HISS run on Ta2Nb3VN6 (space group No. 187), Sn_Nb (site 2 of 2), 1-in-12 replacement finished: density of states within about 0.4 eV of the Fermi level = 0.183 states/eV per atom
HSE06 run on Hf2MnCo3 (space group No. 166), Ru_Co, 1-in-12 replacement (remark: doubtful: it includes the strain energy of another functional's geometry) finished: substitution energy = -0.79 eV
PBEsol run on V2Mo2Al3(0001) (space group No. 166), 12.3 Å thick finished: density of states within about 0.2 eV of the Fermi level = 0.802 states/eV per atom
HSE06 run on Li2Ba2PSb (space group No. 187) finished: energy of formation = -1.05 eV/atom
PBEsol run on IrNi5PtAg (space group No. 24) finished: energy of formation = 0.09 eV/atom
r2SCAN run on Ti4Rh3 (space group No. 148) finished: lattice constant a = 11.59 Å, lattice constant c = 5.349 Å
r2SCAN+D3(BJ)-ATM run on Ca6Zn5Sn (space group No. 71) finished: density of states within about 0.4 eV of the Fermi level = 0.527 states/eV per atom
r2SCAN+D3(BJ)-ATM+SOC run on WRh5 (space group P-62m), (10-10) surface, 12.2 Å film finished: work function = 4.40 eV
PET-OMat-S (machine-learned potential) run on Sc3Cu2Al(101) (space group No. 123), 12.3 Å thick finished: surface energy = 1.43 J/m2
PBEsol run on Ga4Al4NP7 (space group Cm), neutral O interstitial, 32-atom cell, from the pure elements finished: defect formation energy = -2.19 eV
HISS run on Sc5MnCu4(110) (space group No. 123), 9.0 Å thick (remark: doubtful) finished: net moment = 0.28 μB/atom
HSE12 run on LuIrSn(10-10) (space group No. 189), 6.4 Å thick finished: density of states within about 0.2 eV of the Fermi level = 0.657 states/eV per atom
r2SCAN run on Mg2Zn3S2Te3 (space group No. 8), Va_Zn⁰ (site 2 of 3), simulation box of 30 atoms (remark: doubtful: the moment doesn't fit the electron count, so bands are partly filled on this k-mesh) finished: net spin moment of the cell = 0.748 μB, largest spin moment on one atom = 0.098 μB
PBEsol run on RhAuGa3 (space group C2/m) (remark: without LO-TO splitting) finished: top optical phonon = 308 cm-1
LDA run on Hf4SnS7Se3 (space group No. 156), Bi_Hf (site 3 of 4), 1-in-12 replacement (remark: doubtful: it includes the strain energy of another functional's geometry) finished: substitution energy = 4.77 eV
r2SCAN run on FeIr2Pd(11-20) (space group No. 166), 4.0 Å thick finished: net moment = 0.82 μB/atom
PET-OMat-S (machine-learned potential) run on LaAuN (space group No. 129) finished: lowest optical phonon at the zone centre (negative if imaginary) = 54.25 cm⁻¹
PBEsol run on Co3IrAl2Ga2 (space group No. 47) finished: density of states within about 0.4 eV of the Fermi level = 0.489 states/eV per atom, spin polarisation near the Fermi level = 2.87 %, shear modulus (Hill average) = 96.73 GPa, Young's modulus (Hill average) = 251.3 GPa, highest zone-centre vibration of the computed cell = 380.2 cm⁻¹, largest spin moment on one atom = 0.128 μB
r2SCAN run on LaYRh4Si4 (space group No. 123), Rh_La⁰, 40-atom supercell, elemental reference states finished: defect formation energy = 2.93 eV
mTASK run on hexagonal La2O3(10-11), 11.8 Å thick finished: ionization energy = 1.63 eV
r2SCAN run on Co3AuSn2 (space group P-3m1), (10-10) surface, 14.9 Å film finished: work function = 4.42 eV
r2SCAN run on LaNi4Cu (space group No. 187), Au_Cu, 1-in-6 replacement finished: lattice constant a = 5.028 Å, lattice constant c = 3.956 Å, mean distance from the doped site to its 6 nearest neighbours = 2.535 Å, change in volume per atom = 1.588 %
r2SCAN+rVV10 run on Mo5Se8Te2, Va_Te⁰ (site 2 of 2) in a sheet, simulation box of 30 atoms (remark: doubtful) finished: electron affinity = 4.50 eV
WC run on LaRu2Ge2 (space group No. 139) finished: density of states within about 0.2 eV of the Fermi level = 0.444 states/eV per atom